Within DFT-r2SCAN, cubic Ti3InO (Pm-3m) (remark: the magnetic order is undecided) is found to have a maximum magnetic moment on an individual atom of 0.62 μ_B, a magnetisation μ_0M of 0.49 T, an abs(P(E_F)) of 15 % and a lowest energy among non-FM spin configurations, referenced to FM of 4 meV per magnetic atom.
trigonal MgZr5Ru6 (P-3m1) was studied in DFT-r2SCAN, where its volume equals 16.9 A^3/atom.
orthorhombic HfSnO4 (Cmmm) was studied in derived from AMSET without the carriers' screening of phonons (r2SCAN's bands fitted to HSE06's, with spin-orbit coupling), and from the phonons' Boltzmann equation (r2SCAN), where its dimensionless figure of merit at 600 K, optimised over electron concentration, with the phonon thermal conductivity scaled from 300 K equals 0.0068.
tetragonal Zn2GeSe4 (I-42m) was studied in r2SCAN+rVV10, where its highest zone-centre vibrational wavenumber excluding the longitudinal-optical (LO) shift equals 279 cm^-1, its frequency of the most intense Raman mode in the 120–400 cm⁻¹ range equals 209 cm^-1, its Raman efficiency of the most intense line between 120 and 400 cm⁻¹ equals 2646.3 10⁻⁹ per cm and steradian, its Raman area ratio A_peak/A_total (strongest peak within 120–400 cm⁻¹ over full spectrum) equals 39 % and its Raman efficiency summed over all non-longitudinal modes between 120 and 400 cm⁻¹ equals 5894.7 10⁻⁹ per cm and steradian.
Within r2SCAN+rVV10, tetragonal LiZn3Se4 (I-42m) is found to have a volume of 22.3 A^3/atom.
a (2 1 1)-oriented cubic TiW7 surface (Im-3m) was studied in DFT-r2SCAN, where its surface energy γ equals 3.65 J/m².
Nb2Ga4C5 (R-3m) was studied in Meep, on r2SCAN, where its 365 nm extinction ratio as a wire-grid polarizer equals 23.0 dB and its WGP transmittance at 365 nm equals 68 %.
hexagonal Ti2GeN (P6_3/mmc) was studied in linear response in PBEsol, where its dimensionless e-ph coupling constant equals 0.39.
Within DFT-r2SCAN, orthorhombic Sr2Zn5Al5 (Pmmm) is found to have an enthalpy of formation of -0.24 eV per atom.
Within DFT-r2SCAN, tetragonal FeCo4Al5 (P4/mmm) is found to have a net magnetization of 0.00 Bohr magnetons per atom.
trigonal MgZn3O4 (P3m1) was studied in DFT-r2SCAN, where its volume equals 11.8 A^3/atom.
Within Boltzmann equation in the hybrid HSE06, zircon gadolinium orthovanadate is found to have a relative coherence contribution to the lattice thermal conductivity at 300 K (BTE, HSE06) of 4.95 % and a mean relative phonon linewidth at 300 K (HSE06) of 1.9 %.
Within DFT-r2SCAN, Sr2Ag5ScS6 (C2/m) is found to have a volume of 21.5 A^3/atom.
Within r2SCAN+rVV10, a (0 0 1)-oriented tetragonal BaSc2Bi2O surface (P4/mmm) is found to have an electron work function of 1.95 eV.
Within DFT-r2SCAN, orthorhombic vanadium monoarsenide (Cmcm) is found to have a maximum magnetic moment on an individual atom of 1.56 μ_B, a magnetisation μ_0M of 0.00 T, an abs(P(E_F)) of 0.00 % and a lowest energy among non-FM spin configurations, referenced to FM of -92 meV per magnetic atom.
Within r2SCANh, orthorhombic YMoO3 (Pnma) is found to have a net magnetization of 0.00 Bohr magnetons per atom.
Within DFT-r2SCAN, hexagonal InGaO3 is found to have a computed smallest direct band-gap energy E_g,dir of 2.46 eV. Measurements on InGaO3 (β-Ga2O3 type, C2/m) find a band gap of 3.3 eV (approximate).
Hf2V3Co (R-3m) was studied in r2SCAN+rVV10, where its theoretical density equals 10.29 g/cm^3, its formation energy ΔE_cp relative to the most competing phases equals -17 meV atom⁻¹, its atomisation energy per atom equals 5.68 eV per atom and its density of states at the Fermi energy equals 0.50 per eV per atom.
Within DFT-r2SCAN, Ta3AlC2 (P63/mmc) is found to have a theoretical density of 12.46 g/cm^3, a formation energy ΔE_cp relative to the most competing phases of -14 meV atom⁻¹, an atomisation energy per atom of 7.73 eV per atom and a density of states at the Fermi energy of 0.07 per eV per atom. In the lab, it shows a density of 12.2 g/cm³ (theoretical density from lattice parameters).
Within DFT-r2SCAN, tetragonal Ga2TeS2 (I4_1md) is found to have a maximum directional lattice thermal conductivity at 300 K from the Boltzmann transport equation with r2SCAN of 4.51 W m-1 K-1.
Within r2SCAN+rVV10, tetragonal In2Se2S (I4_1md) is found to have a bulk elastic modulus of 20 GPa.
tetragonal ZrW7 (P4/mmm) was studied in DFT-r2SCAN, where its theoretical density equals 17.41 g/cm^3, its formation energy ΔE_cp relative to the most competing phases equals 88 meV atom⁻¹, its atomisation energy per atom equals 7.65 eV per atom and its density of states at the Fermi energy equals 0.40 per eV per atom.
orthorhombic Gd3Co3Ga (Cmcm) was studied in r2SCAN+DMFT at 600 K with a fixed double counting, paramagnetic, with an assumed rate for phonons (remark: with mostly assumed scattering), where its DMFT resistivity at 600 K equals 91 μΩ·cm and its DMFT Seebeck coefficient at 600 K equals -28.7 μV/K.
orthorhombic PrRhGe (Pnma) was studied in DFT-r2SCAN, where its theoretical density equals 8.62 g/cm^3, its formation energy ΔE_cp relative to the most competing phases equals 28 meV atom⁻¹ and its density of states at the Fermi energy equals 0.68 per eV per atom.